W substituting for Si at the (113) twin boundary in C54 TiSi2 (1.4 solute atoms per nm², with a the shortest axis and c the longest) was studied in RPBE (remark: not checked against measurements), where its segregation energy from the same sort of site in bulk TiSi2 (negative if bound) (most stable site) equals -1.65 eV.